Simulation summary

r2SCAN predicts that the Hf-W compound HfW (P2$_1$/m) has an average Hf-site bond length (14 nearest neighbors) of 3.087 Å.